First-principles data

DFT-PBEsol gives HfTiGe2 [Amm2] a density of electronic states g(E) within roughly 0.2 eV on either side of the Fermi level of 0.453 states/eV per atom and a mean carrier speed at the Fermi energy of 4.075 10⁵ m/s.

DFT-PBEsol predicts that the bcc gold (111) surface (8.4 Å thick) has a density of electronic states g(E) within roughly 0.2 eV on either side of the Fermi level of 0.372 states/eV per atom.

r²SCAN+D4+SOC predicts that the hexagonal NaHg2 (10-11) surface [P6/mmm] (10.7 Å thick) has a density of electronic states g(E) within roughly 0.2 eV on either side of the Fermi level of 0.394 states/eV per atom.

DFT-PBE predicts that the (001) surface of rock-salt TiN [Fm-3m] (6.3 Å film) has a density of electronic states g(E) within roughly 0.2 eV on either side of the Fermi level of 0.383 states/eV per atom.

DFT-PBE gives the tetragonal VNbO4 (110) surface [I4_1md] (9.4 Å thick) a density of electronic states g(E) within roughly 0.2 eV on either side of the Fermi level of 0.396 states/eV per atom, a DOS spin polarization near EF of 94.79 % and a maximum local spin moment of 1.770 Bohr magnetons.

vdW-DF predicts that the MoAlB MAB phase (001) surface (4.6 Å thick) has a density of electronic states g(E) within roughly 0.2 eV on either side of the Fermi level of 0.674 states/eV per atom.

rSCAN predicts that SnCuS2 [P4mm] (remark: doubtful: the k-mesh, or the interpolation on it, may be too coarse) has a density of electronic states g(E) within roughly 0.2 eV on either side of the Fermi level of 0.366 states/eV per atom.

optB88-vdW predicts that the tetragonal TiTaC2 (110) surface [P4/mmm] (8.8 Å thick) has a density of electronic states g(E) within roughly 0.2 eV on either side of the Fermi level of 0.257 states/eV per atom.

AM05 gives the orthorhombic HfWCo2Si2 (010) surface [Pmc2_1] (14.1 Å thick) a density of electronic states g(E) within roughly 0.2 eV on either side of the Fermi level of 0.710 states/eV per atom.

DFT-PBEsol gives monoclinic PtCu2 [P2_1/m] a density of electronic states g(E) within roughly 0.2 eV on either side of the Fermi level of 0.455 states/eV per atom.

DFT-PBEsol predicts that the (11-20) surface of TiCu [P-6m2] (5.3 Å film) has a density of electronic states g(E) within roughly 0.2 eV on either side of the Fermi level of 1.300 states/eV per atom.

DFT-r2SCAN gives a film with its surfaces parallel to the (110) planes of NiW (thickness: approx. 9 Å) a density of electronic states g(E) within roughly 0.2 eV on either side of the Fermi level of 0.814 states/eV per atom.

PBE+D3(BJ) predicts that PdTa2S3Se3 [Cm] has a density of electronic states g(E) within roughly 0.2 eV on either side of the Fermi level of 0.146 states/eV per atom.

DFT-PBEsol predicts that rhombohedral WMoN [R3m] has a density of electronic states g(E) within roughly 0.2 eV on either side of the Fermi level of 0.547 states/eV per atom and a mean carrier speed at the Fermi energy of 4.050 10⁵ m/s.

DFT (LDA) predicts that the MnP-type nickel monosilicide (001) surface [Pnma] (10.9 Å thick) has a density of electronic states g(E) within roughly 0.2 eV on either side of the Fermi level of 0.363 states/eV per atom.

optB88-vdW predicts that the trigonal Ti2NbCN2 (10-10) surface [P-3m1] (10.6 Å thick) has a density of electronic states g(E) within roughly 0.2 eV on either side of the Fermi level of 0.440 states/eV per atom.